Compound & Symmetry & Case & Functional & Result \\
\hline
Pt₅Li₁₄B₁₀C₁₀ & #166 & (0001)-oriented surface & r2SCAN+D4 & work function Φ 6.26 eV \\
V₅Sn₆La₆S₂₂ & #2 & - & r2SCAN+D4 & maximum local magnetic moment 1.78 μ_B; saturation magnetization 0.00 T; magnitude of the spin polarisation of the Fermi-level density of states 0.00 % \\
AlGaS₃ & #9 & (010)-oriented surface & r2SCAN+rVV10 & IP 6.33 eV \\
nickel ditelluride & #205 & - & r2SCAN & maximum local magnetic moment 0.84 μ_B; saturation magnetization 0.00 T; magnitude of the spin polarisation of the Fermi-level density of states 0.00 %; energy advantage of parallel spin alignment over the best alternative arrangement -31 meV per magnetic atom \\
InCu₂Y₂ & #127 & - & r2SCAN & rigidity modulus 33.3 GPa; E 87.3 GPa \\
Zn₄Ag₃ & #176 & (0001)-oriented surface & r2SCAN & γ_surf 0.92 J m⁻² \\
UIn₇Bi₇Ba₁₆RaO₄₈ & #1 & - & r2SCANh & enthalpy of formation -2.25 eV atom⁻¹ \\
La4Cu2Te3 & C2/m & - & r2SCAN & enthalpy of formation -1.27 eV atom⁻¹ \\